Calculated properties

AgAuPdSn (P3m1), (11-20) surface, 6.2 Å film | TM | work function 4.40 eV
Ta8Pd, (100) film, about 10 Å thick | r2SCAN meta-GGA | work function 3.87 eV